Relaxed structures from a DFT study of an In vacancy near the interface of Al2O3 on In-terminated InP(001)

They can include metastable forms and reference structures, such as a clean host or a free molecule. Learned potentials proposed many of the starting structures, and made any amorphous part.

A periodic cell (Al58H2In55O98P48, net moment 1 μB), relaxed in HSE06:
261
Lattice="11.8136 0 0 0 11.8136 0 0.3338 0.4991 31.6408" pbc="T T T"
In 6.402 5.683 0.021
In 0.493 0.114 0.075
O 7.835 10.779 0.112
In 8.949 3.03 0.173
In 11.455 6.273 0.184
In 2.715 3.284 0.26
In 6.037 11.791 0.452
In 8.877 9.179 0.914
In 2.893 9.051 0.981
P 4.486 4.706 1.594
P 7.385 1.72 1.735
P 10.256 4.612 1.734
P 1.502 1.67 1.847
P 7.279 7.434 1.806
P 1.321 7.381 1.874
P 10.602 10.723 1.877
P 4.507 10.576 2.075
In 8.93 0.236 3.244
In 11.774 3.139 3.23
In 5.857 3.213 3.182
In 3.01 6.016 3.256
In 8.799 6.037 3.3
In 2.916 0.264 3.421
In 5.923 8.916 3.412
In 11.796 9.059 3.354
P 1.496 4.561 4.744
P 7.457 10.491 4.734
P 4.476 1.722 4.78
P 10.322 1.71 4.799
P 7.331 4.582 4.791
P 4.384 7.49 4.843
P 10.307 7.525 4.775
P 1.47 10.512 4.847
In 5.949 0.166 6.191
In 11.814 6.045 6.226
In 11.761 0.185 6.29
In 2.944 3.112 6.288
In 8.832 3.14 6.277
In 5.889 6.027 6.329
In 2.924 9.009 6.28
In 8.851 8.998 6.286
P 7.375 1.632 7.737
P 1.448 7.526 7.738
P 4.446 10.505 7.665
P 1.449 1.651 7.78
P 4.439 4.516 7.824
P 10.328 4.597 7.75
P 7.387 7.51 7.802
P 10.257 10.523 7.787
In 2.927 6.034 9.202
In 5.846 9.019 9.178
In 11.753 9.003 9.187
In 2.948 11.919 9.159
In 8.813 0.226 9.302
In 5.972 3.064 9.319
In 11.728 3.092 9.281
In 8.835 5.973 9.314
P 4.439 7.498 10.646
P 1.43 10.501 10.62
P 1.465 4.577 10.689
P 10.285 7.567 10.702
P 4.517 1.414 10.754
P 10.221 1.693 10.83
P 7.14 10.609 10.758
P 7.46 4.428 10.884
In 2.929 9.01 12.013
In 2.997 3.115 12.146
In 5.966 6.071 12.142
P 5.875 11.971 12.063
In 11.816 12.004 12.129
In 11.801 6.085 12.185
In 8.812 9.09 12.17
In 8.68 2.835 12.749
P 4.528 10.623 13.236
P 1.455 1.743 13.595
P 4.454 4.626 13.581
P 1.496 7.63 13.61
P 10.324 10.542 13.596
P 10.35 4.617 13.693
P 7.451 7.551 13.652
In 3.119 0.31 14.847
In 8.958 0.563 14.808
In 6.167 3.197 14.876
In 6.047 9.286 14.882
In 3.021 6.146 15.033
In 11.779 9.067 15.105
In 11.865 3.246 15.208
In 8.982 6.113 15.219
P 4.737 1.563 16.343
P 4.64 7.686 16.343
P 1.475 10.786 16.298
P 7.349 10.955 16.298
P 10.419 1.682 16.635
P 7.426 4.629 16.645
P 1.607 4.744 16.6
P 10.496 7.543 16.744
In 2.983 9.15 17.416
In 8.805 9.258 17.443
In 3.104 2.964 17.61
In 6.338 6.52 17.92
In 0.356 0.486 18.127
In 8.849 3.025 18.14
O 1.513 7.991 18.343
In 6.058 0.412 18.392
In 0.501 6.206 18.462
O 7.286 8.227 18.5
O 1.546 2.068 18.74
O 7.774 1.439 19.119
O 4.453 3.347 19.129
H 9.624 4.066 19.279
O 2.715 10.167 19.278
O 8.646 10.285 19.304
O 4.329 0.719 19.711
O 3.355 6.005 19.659
Al 1.343 9.036 19.732
O 5.662 10.314 19.769
O 0.687 4.614 19.891
O 6.047 5.888 19.919
Al 7.158 9.346 19.875
Al 4.593 4.854 19.973
O 11.456 9.375 19.997
O 11.536 11.821 20.041
Al 1.127 2.939 20.207
Al 10.114 10.675 20.291
Al 3.998 10.885 20.292
O 11.716 6.955 20.601
Al 4.381 2.26 20.716
Al 7.957 1.437 20.93
O 11.42 2.483 20.994
O 6.246 2.197 21.106
Al 3.065 6.815 21.137
O 2.266 8.345 21.084
O 2.595 2.947 21.205
O 9.526 0.463 21.306
O 7.148 8.257 21.331
Al 0.417 5.505 21.379
Al 6.183 6.74 21.506
Al 10.964 8.354 21.476
O 4.747 4.039 21.558
O 9.553 9.549 21.556
O 8.528 3.071 21.678
Al 11.372 0.805 21.76
O 3.175 10.668 21.959
Al 10.254 3.263 22.118
Al 6.686 3.687 22.105
O 2.083 5.656 22.12
O 4.524 6.917 22.122
O 7.301 11.979 22.119
O 4.271 1.182 22.311
O 10.898 4.9 22.387
O 1.229 0.916 22.529
O 6.902 5.457 22.518
Al 3.043 4.087 22.57
O 9.851 7.402 22.612
Al 8.456 8.58 22.642
Al 2.152 9.271 22.61
O 0.332 9.056 22.666
Al 5.944 1.086 22.785
Al 8.945 11.533 22.982
Al 2.847 12.157 22.966
O 10.84 11.464 23.169
O 10.952 2.314 23.443
O 6.486 2.683 23.55
Al 10.21 6.035 23.634
O 1.588 3.727 23.749
O 2.872 8.107 23.767
O 8.528 9.99 23.824
Al 1 2.042 23.94
O 4.125 4.754 23.854
Al 3.8 6.568 23.957
O 7.582 7.72 23.989
Al 11.753 10.224 23.959
O 8.804 1.112 24.146
Al 7.19 6.029 24.224
O 1.767 10.328 24.218
O 8.892 5.21 24.436
O 2.766 1.231 24.524
O 6.122 0.443 24.567
O 11.681 6.361 24.589
Al 7.3 1.743 24.776
Al 1.149 5.105 24.853
O 5.29 6.855 24.852
Al 10.249 1.66 25.101
Al 2.377 8.968 25.232
Al 8.153 8.972 25.262
O 12.034 1.434 25.405
Al 4.997 4.566 25.379
O 6.738 4.773 25.395
O 2.585 5.953 25.37
O 10.973 9.577 25.399
O 6.34 9.584 25.58
O 9.416 7.6 25.741
Al 8.466 4.146 25.892
Al 11.336 7.772 25.863
O 10.169 3.338 25.977
Al 5.388 8.178 26.045
Al 6.054 11.265 26.046
Al 3.656 1.407 26.051
O 4.57 2.978 26.122
O 7.787 2.506 26.224
O 3.706 8.756 26.349
O 1.007 4.295 26.44
O 1.221 8.321 26.365
O 9.701 0.483 26.497
O 4.544 11.835 26.733
O 8.571 9.734 26.875
Al 10.245 10.53 26.874
Al 0.72 0.987 26.993
O 4.471 5.334 27.002
Al 2.589 5.097 27.13
Al 11.385 3.605 27.238
O 11.069 6.555 27.199
Al 9.305 6.657 27.225
O 6.535 7.47 27.247
O 12.032 11.187 27.242
O 2.361 1.446 27.299
O 8.615 5.064 27.435
O 6.904 12.099 27.411
Al 8.392 1.304 27.588
Al 2.578 8.096 27.733
Al 4.779 3.654 27.881
O 11.513 2.008 28.045
O 1.906 6.437 28.098
Al 7.65 8.873 28.238
Al 5.528 6.335 28.259
O 3.042 3.804 28.357
O 10.8 9.43 28.418
O 4.135 7.559 28.529
Al 5.359 12.188 28.532
O 4.852 2.088 28.623
O 6.131 4.635 28.629
Al 12.068 6.149 28.557
O 8.824 7.483 28.649
O 6.09 9.684 28.649
O 8.537 2.696 28.74
O 11.661 4.443 28.818
O 1.985 9.538 28.84
Al 0.391 10.376 28.769
Al 3.034 1.937 28.933
Al 7.856 4.266 28.907
O 9.177 12.149 29.055
O 3.665 11.953 29.331
Al 10.636 1.233 29.414
Al 5.158 8.552 29.57
Al 9.994 8.404 29.671
O 8.477 9.557 29.738
O 11.473 7.117 29.823
O 6.072 7.074 29.95
O 11.767 11.717 29.902
Al 3.01 10.507 29.961
Al 8.006 11.209 29.987
O 6.412 12.042 30.032
O 1.707 2.153 30.14
Al 0.536 3.491 30.178
O 8.074 4.807 30.639
O 10.868 2.496 30.724
O 4.146 9.368 30.712
H 4.229 3.01 30.877
O 1.243 4.715 31.23
O 10.308 8.395 31.436
O 2.095 10.826 31.422

A periodic cell (Al58H2In55O98P48, charge -1), relaxed in HSE06:
261
Lattice="11.8136 0 0 0 11.8136 0 0.3338 0.4991 31.6408" pbc="T T T"
In 6.439 5.726 0.028
In 0.538 0.13 0.098
O 7.918 10.817 0.11
In 9 3.077 0.177
In 11.498 6.331 0.188
In 2.767 3.34 0.266
In 6.122 0.016 0.468
In 2.975 9.095 1.006
In 8.958 9.232 0.951
P 4.55 4.75 1.607
P 7.466 1.763 1.745
P 10.329 4.652 1.729
P 1.58 1.714 1.846
P 7.356 7.479 1.809
P 1.398 7.418 1.869
P 10.682 10.773 1.905
P 4.603 10.617 2.079
In 0.057 3.198 3.241
In 5.944 3.264 3.192
In 9.026 0.305 3.281
In 3.101 6.084 3.28
In 8.89 6.09 3.306
In 3.031 0.337 3.416
In 6.035 8.979 3.441
In 0.102 9.115 3.369
P 4.582 1.781 4.795
P 10.449 1.763 4.823
P 1.6 4.614 4.754
P 7.428 4.627 4.785
P 10.42 7.577 4.757
P 1.625 10.565 4.829
P 7.564 10.567 4.76
P 4.478 7.57 4.855
In 6.041 0.229 6.245
In 0.133 6.135 6.233
In 0.141 0.248 6.289
In 3.062 3.183 6.314
In 8.928 3.189 6.286
In 5.994 6.089 6.316
In 3.08 9.125 6.342
In 9.019 9.085 6.285
P 10.451 4.665 7.708
P 1.59 7.618 7.747
P 7.479 7.625 7.711
P 1.642 1.677 7.825
P 7.512 1.664 7.76
P 4.53 4.619 7.833
P 10.539 10.538 7.755
P 4.581 10.595 7.777
In 11.897 3.175 9.213
In 8.99 6.174 9.169
In 8.962 11.913 9.225
In 6.048 3.109 9.282
In 3.076 6.194 9.256
In 0.203 9.099 9.315
In 6.114 9.152 9.273
In 3.132 0.196 9.366
P 1.508 4.739 10.646
P 7.483 4.709 10.636
P 10.422 1.669 10.658
P 10.438 7.624 10.682
P 4.548 7.685 10.714
P 7.406 10.7 10.751
P 4.566 1.725 10.945
P 1.704 10.534 10.891
In 8.875 9.136 12.029
In 8.867 3.139 12.061
In 2.943 3.307 12.137
In 6.006 6.163 12.142
In 11.888 0.234 12.2
In 11.844 6.141 12.192
In 3.3 9.128 12.491
P 5.46 0.521 12.615
P 7.149 1.768 13.467
P 1.484 1.839 13.602
P 10.304 4.623 13.62
P 4.447 4.739 13.612
P 7.451 7.666 13.608
P 10.303 10.579 13.595
P 1.487 7.663 13.656
In 3.42 0.463 14.545
In 5.601 9.179 14.627
In 8.686 0.238 14.935
In 5.913 3.299 15.109
In 2.912 6.131 15.089
In 8.924 6.166 15.133
In 11.794 9.151 15.119
In 11.744 3.179 15.168
P 1.596 10.887 16.156
P 7.004 10.696 16.288
P 4.55 7.591 16.407
P 4.644 1.568 16.472
P 10.273 1.563 16.538
P 7.457 4.632 16.634
P 1.458 4.689 16.594
P 10.45 7.559 16.696
In 8.633 9.138 17.389
In 2.915 9.164 17.368
In 2.965 2.946 17.638
In 6.252 6.44 17.928
In 0.322 0.415 18.025
In 8.81 2.931 18.105
O 1.454 7.973 18.315
In 5.999 0.335 18.397
In 0.406 6.2 18.439
O 7.24 8.095 18.574
O 1.429 2.02 18.746
O 7.711 1.376 19.113
O 4.357 3.303 19.145
O 8.572 10.223 19.25
H 9.598 3.939 19.263
O 2.658 10.139 19.27
O 4.286 0.663 19.737
O 3.309 5.968 19.664
Al 1.305 9.002 19.714
O 5.608 10.242 19.798
O 0.624 4.577 19.885
O 6.001 5.804 19.939
Al 7.106 9.278 19.885
Al 4.527 4.802 19.986
O 11.423 9.349 20.002
O 11.447 11.792 19.952
Al 1.054 2.903 20.212
Al 10.043 10.62 20.23
Al 3.946 10.829 20.294
O 11.662 6.924 20.589
Al 4.323 2.214 20.719
Al 7.905 1.402 20.921
O 11.362 2.433 21.02
O 6.198 2.172 21.107
Al 3.017 6.78 21.136
O 2.219 8.31 21.077
O 2.528 2.909 21.209
O 9.473 0.412 21.279
Al 0.369 5.475 21.365
O 7.095 8.207 21.356
Al 6.134 6.688 21.505
Al 10.921 8.328 21.466
O 9.488 9.499 21.512
O 4.684 3.994 21.575
Al 11.334 0.727 21.681
O 8.484 3.032 21.682
O 3.126 10.634 21.96
Al 10.207 3.228 22.139
Al 6.645 3.654 22.105
O 2.031 5.623 22.118
O 4.476 6.877 22.123
O 7.259 11.959 22.129
O 4.224 1.154 22.326
O 10.852 4.874 22.38
O 1.174 0.879 22.519
O 6.86 5.422 22.531
Al 2.999 4.053 22.572
O 9.822 7.379 22.619
Al 8.418 8.545 22.638
Al 2.108 9.236 22.603
O 0.289 9.026 22.665
Al 5.899 1.062 22.794
Al 8.912 11.511 22.97
Al 2.797 12.122 22.97
O 10.806 11.435 23.126
O 10.906 2.345 23.498
O 6.449 2.659 23.555
Al 10.184 6.008 23.635
O 1.557 3.697 23.756
O 2.836 8.082 23.764
O 8.512 9.962 23.81
Al 0.934 2.02 23.923
O 4.085 4.728 23.862
Al 11.718 10.207 23.945
Al 3.77 6.543 23.958
O 7.565 7.695 24.006
O 8.785 1.081 24.147
Al 7.159 6.007 24.23
O 1.732 10.304 24.21
O 8.865 5.189 24.445
O 2.73 1.192 24.528
O 6.099 0.422 24.577
O 11.655 6.336 24.593
Al 7.282 1.72 24.77
O 5.266 6.842 24.842
Al 1.125 5.081 24.854
Al 10.218 1.658 25.12
Al 2.35 8.949 25.227
Al 8.142 8.956 25.26
O 12.005 1.401 25.403
Al 4.972 4.532 25.377
O 6.711 4.753 25.404
O 2.556 5.939 25.372
O 10.953 9.569 25.397
O 6.327 9.57 25.578
O 9.405 7.589 25.75
Al 8.445 4.135 25.907
Al 11.316 7.756 25.864
Al 3.64 1.377 26.044
O 10.148 3.331 26.014
Al 5.372 8.164 26.037
O 4.552 2.95 26.126
Al 6.045 11.248 26.059
O 7.778 2.488 26.213
O 3.686 8.738 26.341
O 0.992 4.276 26.445
O 1.199 8.309 26.37
O 9.685 0.474 26.504
O 4.536 11.818 26.741
O 8.559 9.729 26.869
Al 10.236 10.524 26.875
Al 0.712 0.972 26.986
O 4.454 5.315 26.998
Al 2.573 5.082 27.13
O 11.054 6.54 27.207
Al 9.289 6.651 27.236
O 6.519 7.456 27.24
O 12.024 11.175 27.245
O 2.353 1.422 27.3
Al 11.379 3.593 27.256
O 8.585 5.065 27.443
O 6.902 12.088 27.42
Al 8.386 1.302 27.597
Al 2.566 8.084 27.734
Al 4.766 3.639 27.886
O 11.518 1.993 28.049
O 1.893 6.426 28.099
Al 7.636 8.878 28.235
Al 5.515 6.326 28.258
O 3.026 3.784 28.351
O 10.79 9.431 28.417
O 4.124 7.546 28.53
Al 5.367 12.171 28.549
O 4.851 2.074 28.633
O 6.108 4.631 28.642
Al 12.056 6.14 28.565
O 6.065 9.683 28.621
O 8.488 2.695 28.74
O 8.814 7.489 28.654
O 11.666 4.432 28.83
Al 0.387 10.368 28.774
Al 3.033 1.914 28.93
Al 7.835 4.27 28.921
O 1.978 9.526 28.851
O 9.204 12.163 29.06
O 3.67 11.937 29.332
Al 10.674 1.221 29.435
Al 5.153 8.549 29.56
Al 9.985 8.415 29.673
O 8.46 9.564 29.73
O 11.453 7.108 29.827
O 6.079 7.081 29.943
O 11.796 11.705 29.918
Al 3.01 10.496 29.971
Al 8.041 11.223 29.998
O 6.437 12.032 30.046
O 1.722 2.14 30.146
Al 0.571 3.497 30.189
O 8.093 4.829 30.638
O 10.897 2.503 30.726
O 4.156 9.363 30.709
H 4.258 3.1 30.841
O 1.286 4.733 31.215
O 10.364 8.468 31.423
O 2.134 10.839 31.447

A periodic cell (Al58H2In55O98P48, charge -1), relaxed in HSE06:
261
Lattice="11.8136 0 0 0 11.8136 0 0.3338 0.4991 31.6408" pbc="T T T"
In 6.445 5.744 0.026
In 0.534 0.16 0.084
O 7.905 10.849 0.105
In 9.009 3.108 0.177
In 11.493 6.377 0.191
In 2.768 3.363 0.258
In 6.116 0.065 0.458
In 8.96 9.275 0.94
In 2.969 9.141 1.013
P 4.549 4.788 1.603
P 7.461 1.813 1.747
P 10.326 4.7 1.731
P 1.574 1.748 1.843
P 7.356 7.523 1.795
P 1.388 7.468 1.882
P 10.678 10.821 1.898
P 4.589 10.679 2.077
In 0.071 3.256 3.229
In 5.954 3.332 3.201
In 9.03 0.365 3.27
In 3.109 6.135 3.271
In 8.895 6.158 3.304
In 3.018 0.392 3.429
In 6.031 9.036 3.413
In 0.093 9.174 3.377
P 1.599 4.683 4.745
P 7.559 10.623 4.732
P 4.581 1.848 4.791
P 10.452 1.831 4.808
P 7.425 4.727 4.802
P 4.479 7.639 4.84
P 10.407 7.649 4.779
P 1.598 10.63 4.853
In 6.045 0.284 6.209
In 0.146 6.209 6.237
In 0.113 0.326 6.312
In 3.078 3.275 6.304
In 8.963 3.292 6.259
In 6.005 6.216 6.342
In 3.061 9.165 6.334
In 8.993 9.171 6.29
P 7.5 1.775 7.689
P 10.465 4.754 7.72
P 4.573 10.658 7.736
P 1.66 1.762 7.797
P 4.52 4.75 7.821
P 1.583 7.681 7.77
P 7.469 7.767 7.795
P 10.462 10.636 7.79
In 8.964 0.347 9.207
In 6.068 3.244 9.203
In 0.148 3.28 9.202
In 9.005 6.264 9.193
In 3.101 0.226 9.32
In 3.113 6.318 9.322
In 0.2 9.214 9.302
In 5.944 9.203 9.334
P 10.486 1.771 10.641
P 7.509 4.771 10.623
P 1.622 4.745 10.683
P 10.444 7.735 10.691
P 4.767 1.665 10.786
P 7.379 10.865 10.8
P 4.473 7.836 10.881
P 1.735 10.555 10.853
In 8.974 3.257 12.045
In 0.13 0.261 12.132
P 6.034 0.325 12.128
In 6.026 6.233 12.128
In 3.072 3.212 12.162
In 0.133 6.237 12.188
In 8.904 9.16 12.194
In 3.378 9.49 12.882
P 7.379 1.682 13.324
P 1.487 1.85 13.586
P 4.53 4.707 13.582
P 10.426 4.676 13.587
P 10.412 10.59 13.614
P 7.566 7.568 13.653
P 1.59 7.711 13.694
In 5.731 9.107 14.6
In 2.943 11.812 14.571
In 5.857 3.064 15.003
In 8.809 12.017 14.989
In 11.804 3.202 15.147
In 2.983 6.097 15.084
In 8.964 6.034 15.155
In 11.756 9.003 15.162
P 4.525 1.3 16.286
P 7.116 10.645 16.29
P 4.604 7.564 16.412
P 1.376 10.747 16.359
P 10.308 1.62 16.546
P 7.378 4.498 16.549
P 1.558 4.627 16.59
P 10.444 7.42 16.743
In 2.932 9.088 17.392
In 8.685 9.065 17.424
In 3.009 2.785 17.585
In 6.258 6.367 17.904
In 0.234 0.406 18.099
In 8.753 2.916 18.091
O 1.468 7.903 18.334
In 5.991 12.081 18.331
In 0.468 6.114 18.424
O 7.255 8.023 18.567
O 1.435 1.974 18.744
O 7.687 1.332 19.094
O 4.361 3.24 19.108
H 9.518 3.942 19.25
O 2.67 10.074 19.281
O 8.579 10.162 19.277
O 4.296 0.615 19.712
O 3.292 5.916 19.658
Al 1.293 8.953 19.714
O 5.606 10.184 19.776
O 0.619 4.54 19.887
O 5.994 5.747 19.92
Al 7.101 9.219 19.87
Al 4.514 4.747 19.95
O 11.41 9.304 19.999
O 11.443 11.747 20.025
Al 1.06 2.866 20.204
Al 10.04 10.579 20.262
Al 3.954 10.783 20.286
O 11.67 6.892 20.611
Al 4.325 2.164 20.699
Al 7.885 1.359 20.908
O 11.357 2.406 21.004
O 6.189 2.134 21.097
Al 3.012 6.743 21.123
O 2.211 8.27 21.083
O 2.529 2.872 21.201
O 9.45 0.388 21.294
O 7.095 8.161 21.349
Al 0.369 5.44 21.369
O 4.679 3.958 21.549
Al 6.127 6.644 21.483
Al 10.92 8.288 21.476
O 9.497 9.469 21.546
Al 11.312 0.715 21.721
O 8.471 3.001 21.665
O 3.125 10.602 21.958
Al 10.194 3.197 22.117
Al 6.635 3.622 22.086
O 2.034 5.589 22.118
O 4.473 6.851 22.11
O 7.238 11.924 22.132
O 4.215 1.119 22.313
O 10.85 4.836 22.381
O 1.167 0.849 22.529
O 6.855 5.388 22.519
Al 3.003 4.02 22.56
O 9.808 7.343 22.627
Al 8.407 8.513 22.643
Al 2.103 9.209 22.597
O 0.284 9.002 22.671
Al 5.888 1.036 22.792
Al 8.888 11.486 22.978
Al 2.791 12.089 22.969
O 10.785 11.414 23.153
O 10.897 2.296 23.471
O 6.437 2.637 23.543
Al 10.186 5.972 23.63
O 1.552 3.671 23.752
O 4.083 4.707 23.844
O 2.83 8.059 23.765
O 8.487 9.936 23.816
Al 0.939 1.995 23.922
Al 3.758 6.519 23.933
Al 11.712 10.185 23.948
O 7.542 7.667 24.011
O 8.764 1.063 24.151
Al 7.171 5.97 24.212
O 1.728 10.286 24.21
O 8.862 5.16 24.438
O 2.729 1.177 24.523
O 6.082 0.41 24.581
O 11.648 6.31 24.595
Al 7.263 1.71 24.769
Al 1.121 5.054 24.85
O 5.234 6.802 24.855
Al 10.208 1.635 25.108
Al 2.343 8.93 25.225
Al 8.121 8.934 25.263
O 11.996 1.398 25.403
Al 4.955 4.568 25.379
O 6.704 4.742 25.404
O 2.555 5.906 25.37
O 10.944 9.55 25.401
O 6.306 9.553 25.58
O 9.389 7.573 25.75
Al 8.435 4.119 25.907
Al 11.304 7.738 25.86
Al 3.635 1.384 26.04
O 10.136 3.313 26.005
Al 5.355 8.14 26.031
O 4.532 2.969 26.125
Al 6.032 11.234 26.061
O 7.762 2.476 26.215
O 3.674 8.723 26.346
O 0.979 4.264 26.447
O 1.189 8.29 26.367
O 9.676 0.461 26.502
O 4.528 11.823 26.744
O 8.543 9.716 26.869
Al 10.224 10.511 26.869
Al 0.702 0.968 26.986
O 4.441 5.324 27.017
Al 2.558 5.074 27.132
O 11.04 6.536 27.212
Al 9.275 6.647 27.241
O 6.499 7.454 27.25
O 12.017 11.17 27.24
O 2.343 1.424 27.295
Al 11.362 3.586 27.252
O 8.579 5.058 27.441
O 6.893 12.076 27.422
Al 8.376 1.295 27.592
Al 2.551 8.079 27.739
Al 4.756 3.643 27.885
O 11.506 1.99 28.05
O 1.879 6.419 28.102
Al 7.617 8.876 28.237
Al 5.498 6.328 28.272
O 3.015 3.782 28.358
O 10.774 9.435 28.417
Al 5.353 12.172 28.542
O 4.842 2.077 28.628
Al 12.041 6.138 28.57
O 4.104 7.549 28.551
O 6.051 9.689 28.629
O 8.485 2.693 28.738
O 6.1 4.633 28.651
O 8.799 7.489 28.659
O 11.651 4.429 28.828
Al 0.372 10.373 28.774
Al 3.024 1.914 28.922
Al 7.827 4.268 28.92
O 1.961 9.526 28.856
O 9.189 12.162 29.058
O 3.656 11.94 29.327
Al 10.655 1.227 29.434
Al 5.136 8.557 29.569
Al 9.97 8.424 29.672
O 8.442 9.566 29.736
O 11.433 7.109 29.829
O 6.069 7.092 29.949
O 11.781 11.713 29.916
Al 2.993 10.503 29.968
Al 8.02 11.229 29.992
O 6.42 12.045 30.045
O 1.718 2.144 30.149
Al 0.568 3.504 30.185
O 8.093 4.842 30.634
O 10.892 2.511 30.73
O 4.142 9.377 30.719
H 4.271 3.115 30.852
O 1.284 4.741 31.21
O 10.371 8.507 31.418
O 2.12 10.861 31.444
